{"compound": "C10H8CdCl2N2", "space_group": "C2/c, no. 15", "method": "HSE06", "theoretical band gap [eV]": 3.74}
{"compound": "intermetallic BaRh3In2", "space_group": "P6/mmm, no. 191", "method": "r2SCAN", "theoretical band gap [eV]": 0.00}
{"compound": "C4H12Cu3N20", "space_group": "P-1, no. 2", "method": "HSE06", "theoretical band gap [eV]": 2.44}
{"compound": "sodium copper magnesium selenide (Na2Cu2MgSe4)", "space_group": "C2/m, no. 12", "method": "r2SCAN", "theoretical band gap [eV]": 0.00}